{"formula": "N on O's site in amorphous InGaZnO4", "case": "mean over 3 sites with 2 In + 1 Ga + 1 Zn around the replaced O", "xc": "DFT-HSE06", "remark": "a learned potential made the glass; not checked against measurements, and a related check on crystals missed; a single hole may be bound too weakly", "donor ionization energy (+1/0) [eV]": 0.92, "transition level ε(0/-1) measured down from the CBM [eV]": 0.85, "transition level ε(+1/0) measured from the VBM [eV]": 1.56, "acceptor ionization energy (0/-1) [eV]": 1.63}
{"formula": "N on O's site in amorphous In-Zn oxide (In:Zn = 2:1)", "case": "at an O site originally bonded to In at 2.07 Å, In at 2.15 Å, In at 2.23 Å, In at 2.52 Å", "xc": "HSE06 (relaxed in HSE06)", "remark": "a learned potential made the glass; not checked against measurements, and a related check on crystals missed; the RPA puts such levels lower in energy; one site in one model", "transition level ε(+1/-1) measured down from the CBM [eV]": 0.20}